[r2SCAN with a full core hole] amorphous InGaZnO_x (In/Ga/Zn molar ratio 3/2/1), O atom (neighbours Ga at 1.86 Å (which has 4 O), In at 2.14 Å (5 O), In at 2.17 Å (5 O); 2.06 Å from the defect) at an O vacancy (charge +2; the missing O was bonded to 3 In; nearest metals In at 2.0 Å, In at 2.3 Å, In at 2.4 Å, Ga at 3.1 Å and Ga at 3.4 Å) (remark: such values missed their lab check; a learned potential made the glass): shift of the onset of the O K-edge absorption (relative to the same atom without the defect) = -0.22 eV, shift of the centroid of the O K-edge absorption (relative to the same atom without the defect) = 0.13 eV
[r2SCAN with half a core hole] amorphous InGaZnO_x (In/Ga/Zn molar ratio 1/1/2), O atom (of a hydroxyl; neighbours Zn at 2.08 Å (which has 4 O), Zn at 2.11 Å (4 O), In at 2.13 Å (5 O); H at 0.988 Å; 0.99 Å from the defect) at interstitial H (charge +1; as a hydroxyl; nearest metals Zn at 2.4 Å, Zn at 2.6 Å, Ga at 2.6 Å, In at 2.8 Å and Ga at 2.8 Å) (remark: such values missed their lab check; a learned potential made the glass): shift of the onset of the O K-edge absorption (relative to the same atom without the defect) = 2.28 eV, shift of the centroid of the O K-edge absorption (relative to the same atom without the defect) = 1.41 eV
[r2SCAN with a full core hole] amorphous Ga-Zn-O with Ga:Zn = 2:1, O atom (of a hydroxyl; neighbours Zn at 1.98 Å (which has 4 O), Ga at 2.03 Å (5 O); H at 0.968 Å; 0.97 Å from the defect) at interstitial H (charge +1; as a hydroxyl; nearest metals Zn at 2.3 Å, Ga at 2.4 Å, Zn at 2.8 Å, Ga at 3.0 Å and Ga at 3.1 Å) (remark: such values missed their lab check; a learned potential made the glass): shift of the onset of the O K-edge absorption (relative to the same atom without the defect) = 1.02 eV, shift of the centroid of the O K-edge absorption (relative to the same atom without the defect) = 0.37 eV
[r2SCAN with a full core hole] reduced-density amorphous InGaZnO4 (ρ = 5.53 g cm⁻³), O atom (neighbours Ga at 1.85 Å (which has 4 O), Zn at 2.06 Å (5 O), In at 2.18 Å (5 O); 1.74 Å from the defect) at an O vacancy (charge +2; the missing O was bonded to 2 In and 2 Zn; nearest metals In at 2.0 Å, Zn at 2.5 Å, In at 2.6 Å, Zn at 3.1 Å and Zn at 3.3 Å) (remark: such values missed their lab check; a learned potential made the glass; includes a lasting rearrangement of the glass): shift of the onset of the O K-edge absorption (relative to the same atom without the defect) = -0.57 eV, shift of the centroid of the O K-edge absorption (relative to the same atom without the defect) = -0.29 eV
[LAK with a full core hole on r2SCAN geometries] amorphous InGaZnO_x (In/Ga/Zn molar ratio 2/1/3), O atom (neighbours Ga at 1.87 Å (which has 4 O), Zn at 2.03 Å (4 O), In at 2.06 Å (3 O), Zn at 2.17 Å (4 O); 3.27 Å from the defect) at an O vacancy (charge +2; the missing O was bonded to 2 In and 2 Zn; nearest metals In at 2.4 Å, In at 2.4 Å, Zn at 2.6 Å, Zn at 3.4 Å and Zn at 3.5 Å) (remark: such values missed their lab check; a learned potential made the glass): shift of the onset of the O K-edge absorption (relative to the same atom without the defect) = -1.30 eV, shift of the centroid of the O K-edge absorption (relative to the same atom without the defect) = 0.11 eV
[LAK with a full core hole on r2SCAN geometries] amorphous In-Zn-O with In:Zn = 2:1, O atom (neighbours Zn at 1.92 Å (which has 4 O), In at 2.05 Å (5 O), In at 2.12 Å (5 O); 2.5 Å from the defect) at an O vacancy (charge +2; the missing O was bonded to 3 In and 1 Zn; nearest metals In at 2.3 Å, In at 2.5 Å, In at 2.6 Å, In at 2.8 Å and Zn at 2.9 Å) (remark: such values missed their lab check; a learned potential made the glass; includes a lasting rearrangement of the glass): shift of the onset of the O K-edge absorption (relative to the same atom without the defect) = -0.34 eV, shift of the centroid of the O K-edge absorption (relative to the same atom without the defect) = -0.01 eV
[r2SCAN with a full core hole] amorphous InGaZnO_x (In/Ga/Zn molar ratio 3/1/1), O atom (neighbours Zn at 1.99 Å (which has 4 O), In at 2.15 Å (5 O), In at 2.15 Å (5 O), In at 2.17 Å (6 O); 2.56 Å from the defect) at an O vacancy (charge 0; the missing O was bonded to 4 In; nearest metals In at 1.8 Å, In at 2.1 Å, In at 2.4 Å, In at 2.6 Å and In at 3.8 Å) (remark: such values missed their lab check; a learned potential made the glass): shift of the onset of the O K-edge absorption (relative to the same atom without the defect) = -0.55 eV, shift of the centroid of the O K-edge absorption (relative to the same atom without the defect) = -0.15 eV
[LAK with a full core hole on r2SCAN geometries] amorphous Ga-Zn oxide (Ga:Zn = 5:1), O atom (neighbours Ga at 1.89 Å (which has 4 O), Ga at 1.93 Å (4 O), Ga at 1.94 Å (4 O); 2.22 Å from the defect) at an O vacancy (charge +2; the missing O was bonded to 3 Ga; nearest metals Ga at 2.2 Å, Ga at 2.3 Å, Ga at 2.4 Å, Ga at 2.9 Å and Ga at 3.3 Å) (remark: such values missed their lab check; a learned potential made the glass): shift of the onset of the O K-edge absorption (relative to the same atom without the defect) = 0.28 eV, shift of the centroid of the O K-edge absorption (relative to the same atom without the defect) = -0.47 eV
[r2SCAN with half a core hole] amorphous Ga-Zn-O with Ga:Zn = 1:5, O atom (neighbours Zn at 1.77 Å (which has 2 O), Zn at 1.91 Å (4 O), Zn at 1.92 Å (4 O); 3.07 Å from the defect) at an O vacancy (charge +2; the missing O was bonded to 1 Ga and 2 Zn; nearest metals Ga at 1.8 Å, Zn at 2.1 Å, Zn at 2.5 Å, Zn at 3.2 Å and Zn at 3.6 Å) (remark: such values missed their lab check; a learned potential made the glass): shift of the onset of the O K-edge absorption (relative to the same atom without the defect) = -0.31 eV, shift of the centroid of the O K-edge absorption (relative to the same atom without the defect) = 0.11 eV
[LAK with a full core hole on r2SCAN geometries] amorphous In-Ga oxide (In:Ga = 1:1), O atom (of a hydroxyl; neighbours Ga at 1.88 Å (which has 4 O), In at 2.12 Å (6 O); H at 0.994 Å; 0.99 Å from the defect) at interstitial H (charge +1; as a hydroxyl; nearest metals Ga at 2.5 Å, In at 2.7 Å, In at 2.7 Å, Ga at 2.8 Å and In at 3.1 Å) (remark: such values missed their lab check; a learned potential made the glass): shift of the onset of the O K-edge absorption (relative to the same atom without the defect) = 1.92 eV, shift of the centroid of the O K-edge absorption (relative to the same atom without the defect) = 1.24 eV
[LAK with a full core hole on r2SCAN geometries] amorphous InGaZnO_x (In/Ga/Zn molar ratio 4/2/3), O atom (neighbours Zn at 2.01 Å (which has 5 O), In at 2.11 Å (5 O), In at 2.12 Å (5 O), Ga at 2.15 Å (5 O); 2.77 Å from the defect) at an O vacancy (charge +2; the missing O was bonded to 2 In and 1 Ga; nearest metals In at 2.3 Å, In at 2.3 Å, Ga at 2.4 Å, Zn at 2.6 Å and Zn at 3.4 Å) (remark: such values missed their lab check; a learned potential made the glass): shift of the onset of the O K-edge absorption (relative to the same atom without the defect) = 0.05 eV, shift of the centroid of the O K-edge absorption (relative to the same atom without the defect) = 0.13 eV
[r2SCAN with a full core hole] amorphous InGaZnO_x (In/Ga/Zn molar ratio 1/4/1), O atom (neighbours Ga at 1.88 Å (which has 3 O), Zn at 1.92 Å (4 O), In at 2.09 Å (5 O); 2.92 Å from the defect) at an O vacancy (charge 0; the missing O was bonded to 3 Ga and 1 Zn; nearest metals Ga at 1.4 Å, Ga at 1.8 Å, Ga at 2.4 Å, Zn at 2.5 Å and Ga at 3.7 Å) (remark: such values missed their lab check; a learned potential made the glass): shift of the onset of the O K-edge absorption (relative to the same atom without the defect) = -0.36 eV, shift of the centroid of the O K-edge absorption (relative to the same atom without the defect) = 0.13 eV
[r2SCAN with a full core hole] amorphous In-Zn-O with In:Zn = 5:1, O atom (neighbours Zn at 1.86 Å (which has 4 O), Zn at 2.01 Å (5 O), In at 2.12 Å (5 O), In at 2.27 Å (5 O); 2.72 Å from the defect) at an O vacancy (charge 0; the missing O was bonded to 2 In and 2 Zn; nearest metals In at 1.6 Å, Zn at 1.9 Å, In at 2.2 Å, Zn at 2.7 Å and In at 3.8 Å) (remark: such values missed their lab check; a learned potential made the glass; it may ionize in a larger cell): shift of the onset of the O K-edge absorption (relative to the same atom without the defect) = 0.00 eV, shift of the centroid of the O K-edge absorption (relative to the same atom without the defect) = -0.03 eV
[LAK with a full core hole on r2SCAN geometries] amorphous In-Ga-Zn oxide (In:Ga:Zn = 1:3:6), O atom (neighbours Ga at 1.84 Å (which has 4 O), Zn at 1.84 Å (3 O), Ga at 1.87 Å (4 O); 3.2 Å from the defect) at an O vacancy (charge +2; the missing O was bonded to 2 Ga and 1 Zn; nearest metals Ga at 1.8 Å, Zn at 1.9 Å, Ga at 2.7 Å, In at 3.1 Å and Zn at 3.1 Å) (remark: such values missed their lab check; a learned potential made the glass): shift of the onset of the O K-edge absorption (relative to the same atom without the defect) = -0.15 eV, shift of the centroid of the O K-edge absorption (relative to the same atom without the defect) = 0.13 eV
[r2SCAN with half a core hole] amorphous InGaZnO_x (In/Ga/Zn molar ratio 1/2/1), O atom (neighbours Ga at 1.78 Å (which has 4 O), Ga at 1.80 Å (4 O); 3.77 Å from the defect) at an O vacancy (charge 0; the missing O was bonded to 1 In and 2 Ga; nearest metals Ga at 1.4 Å, Ga at 1.5 Å, In at 3.3 Å, In at 3.4 Å and Ga at 3.5 Å) (remark: such values missed their lab check; a learned potential made the glass; includes a lasting rearrangement of the glass): shift of the onset of the O K-edge absorption (relative to the same atom without the defect) = -0.62 eV, shift of the centroid of the O K-edge absorption (relative to the same atom without the defect) = -0.05 eV
[r2SCAN with a full core hole] amorphous In-Ga-O with In:Ga = 3:1, O atom (of a hydroxyl; neighbours In at 2.24 Å (which has 6 O), In at 2.28 Å (5 O), In at 2.33 Å (6 O); H at 1.004 Å; 1.0 Å from the defect) at interstitial H (charge +1; as a hydroxyl; nearest metals In at 2.6 Å, In at 2.6 Å, In at 2.6 Å, In at 2.8 Å and In at 3.2 Å) (remark: such values missed their lab check; a learned potential made the glass; includes a lasting rearrangement of the glass): shift of the onset of the O K-edge absorption (relative to the same atom without the defect) = 1.52 eV, shift of the centroid of the O K-edge absorption (relative to the same atom without the defect) = 1.07 eV
[r2SCAN with half a core hole] amorphous Ga-Zn-O with Ga:Zn = 1:2, hydroxyl's O at interstitial H (charge +1) (remark: such values missed their lab check; a learned potential made the glass; most sites include a lasting rearrangement of the glass): shift of the onset of the O K-edge absorption (relative to the same atom without the defect, highest of 27 sites) = 2.78 eV, scatter (1σ) of the shift of the onset of the O K-edge absorption (over 27 sites) = 0.40 eV, shift of the onset of the O K-edge absorption (relative to the same atom without the defect, mean over the 7 sites where it's bonded to 1 Ga and 1 Zn) = 1.77 eV, shift of the onset of the O K-edge absorption (relative to the same atom without the defect, mean over the 6 sites where it's bonded to 1 Ga and 2 Zn) = 1.92 eV, shift of the onset of the O K-edge absorption (relative to the same atom without the defect, mean over the 3 sites where it's bonded to 2 Zn) = 2.02 eV, shift of the onset of the O K-edge absorption (relative to the same atom without the defect, mean over the 9 sites where it's bonded to 3 Zn) = 2.15 eV
[r2SCAN with half a core hole] amorphous In-Ga-O with In:Ga = 1:5, O atom (of a hydroxyl; neighbours Ga at 1.91 Å (which has 4 O), Ga at 1.95 Å (5 O); H at 0.992 Å; 0.99 Å from the defect) at interstitial H (charge +1; as a hydroxyl; nearest metals Ga at 2.3 Å, Ga at 2.5 Å, Ga at 2.6 Å, Ga at 2.7 Å and Ga at 2.9 Å) (remark: such values missed their lab check; a learned potential made the glass): shift of the onset of the O K-edge absorption (relative to the same atom without the defect) = 1.65 eV, shift of the centroid of the O K-edge absorption (relative to the same atom without the defect) = 1.11 eV
[LAK with a full core hole on r2SCAN geometries] amorphous InGaZnO_x (In/Ga/Zn molar ratio 2/1/2), O atom (of a hydroxyl; neighbours Ga at 1.98 Å (which has 4 O), In at 2.24 Å (5 O), In at 2.31 Å (6 O); H at 1.031 Å; 1.03 Å from the defect) at interstitial H (charge +1; as a hydroxyl; nearest metals In at 2.6 Å, In at 2.7 Å, Ga at 2.7 Å, In at 2.8 Å and In at 3.0 Å) (remark: such values missed their lab check; a learned potential made the glass): shift of the onset of the O K-edge absorption (relative to the same atom without the defect) = 1.51 eV, shift of the centroid of the O K-edge absorption (relative to the same atom without the defect) = 1.12 eV
[LAK with a full core hole on r2SCAN geometries] amorphous Ga2O3, O atom (neighbours Ga at 1.84 Å (which has 4 O), Ga at 1.86 Å (4 O), Ga at 1.98 Å (3 O); 2.16 Å from the defect) at an O vacancy (charge 0; the missing O was bonded to 3 Ga; nearest metals Ga at 1.4 Å, Ga at 1.6 Å, Ga at 2.3 Å, Ga at 3.1 Å and Ga at 3.6 Å) (remark: such values missed their lab check; a learned potential made the glass): shift of the onset of the O K-edge absorption (relative to the same atom without the defect) = -0.31 eV, shift of the centroid of the O K-edge absorption (relative to the same atom without the defect) = -0.22 eV
[LAK with a full core hole on r2SCAN geometries] amorphous In-Ga-O with In:Ga = 1:2, O atom (of a hydroxyl; neighbours Ga at 1.85 Å (which has 4 O), In at 2.20 Å (6 O); H at 1.003 Å; 1.0 Å from the defect) at interstitial H (charge +1; as a hydroxyl; nearest metals Ga at 2.4 Å, Ga at 2.5 Å, In at 2.6 Å, Ga at 2.9 Å and In at 3.3 Å) (remark: such values missed their lab check; a learned potential made the glass; includes a lasting rearrangement of the glass): shift of the onset of the O K-edge absorption (relative to the same atom without the defect) = 0.70 eV, shift of the centroid of the O K-edge absorption (relative to the same atom without the defect) = 0.59 eV
[r2SCAN with half a core hole] amorphous InGaZnO_x (In/Ga/Zn molar ratio 5/1/6), O atom (neighbours Ga at 2.07 Å (which has 4 O), In at 2.16 Å (4 O), In at 2.18 Å (5 O), Zn at 2.18 Å (5 O); 2.15 Å from the defect) at an O vacancy (charge 0; the missing O was bonded to 2 In and 1 Ga; nearest metals In at 1.6 Å, Ga at 1.7 Å, In at 2.4 Å, Zn at 3.3 Å and In at 3.6 Å) (remark: such values missed their lab check; a learned potential made the glass; it may ionize in a larger cell): shift of the onset of the O K-edge absorption (relative to the same atom without the defect) = -0.26 eV, shift of the centroid of the O K-edge absorption (relative to the same atom without the defect) = -0.60 eV
[LAK with a full core hole on r2SCAN geometries] amorphous InGaZnO_x (In/Ga/Zn molar ratio 4/1/1), O atom (of a hydroxyl; neighbours Ga at 2.12 Å (which has 5 O), In at 2.19 Å (6 O), In at 2.29 Å (6 O); H at 0.986 Å; 0.99 Å from the defect) at interstitial H (charge +1; as a hydroxyl; nearest metals Ga at 2.7 Å, Ga at 2.7 Å, In at 2.8 Å, In at 2.8 Å and In at 3.0 Å) (remark: such values missed their lab check; a learned potential made the glass): shift of the onset of the O K-edge absorption (relative to the same atom without the defect) = 1.69 eV, shift of the centroid of the O K-edge absorption (relative to the same atom without the defect) = 1.21 eV
[r2SCAN with a full core hole] amorphous Ga-Zn-O with Ga:Zn = 1:1, O atom (of a hydroxyl; neighbours Zn at 2.05 Å (which has 4 O), Zn at 2.05 Å (4 O), Ga at 2.19 Å (5 O); H at 0.977 Å; 0.98 Å from the defect) at interstitial H (charge +1; as a hydroxyl; nearest metals Zn at 2.4 Å, Zn at 2.4 Å, Zn at 2.5 Å, Ga at 2.6 Å and Ga at 2.7 Å) (remark: such values missed their lab check; a learned potential made the glass; includes a lasting rearrangement of the glass): shift of the onset of the O K-edge absorption (relative to the same atom without the defect) = 1.36 eV, shift of the centroid of the O K-edge absorption (relative to the same atom without the defect) = 0.61 eV